Simulation summary

compound, symmetry, system, theory, remark, work function [eV]
Mg2Si, Fm-3m, "(110) surface, 6.7 Å film", PBE+D3(BJ), doubtful, 4.07